A Zn atom (bonded to 4 O; 3.76 Å from the defect) at an O vacancy holding one H (charge -1; as H on metal; the missing O was bonded to 3 In and 1 Ga; nearest metals Ga at 2.0 Å, Ga at 2.2 Å, In at 2.3 Å, In at 2.3 Å and In at 2.9 Å) in am-InGaZnO4 was studied in DFT (r2SCAN) (remark: not checked against measurements; a learned potential made the glass; metals trap two of the electrons, and in HSE06 such forms are almost never as stable as charge +1; includes a lasting rearrangement of the glass; without the cell's charged background, about 0.2 eV higher per unit of positive charge; with the core hole its sign may differ), where its initial-state Zn 1s binding-energy shift (relative to its element's mean in the defect-free film) equals 0.34 eV and its initial-state Zn 1s binding-energy shift (relative to the same atom without the defect) equals 0.13 eV.